compound & system & method & remark & energy released on trapping interstitial hydrogen from 8.3 Å inside the silicon (positive if bound, Fermi energy at the silicon valence band top) [eV] & binding energy relative to interstitial H at a depth of 8.3 Å in the Si (positive if bound) with the Fermi level at Si midgap [eV] & energy gained on trapping H from an interstitial site 8.3 Å deep in the Si with E$_{F}$ at the bottom of the Si conduction band [eV] \\
\hline
B_Si with additional H near the SiO$_{2}$/Si(001) interface of model 3 & 3.5 Å on the silicon side of interface no. 1 & hybrid DFT (HSE06) & one site in one model; not checked against measurements & 1.41 & 1.41 & 0.80 \\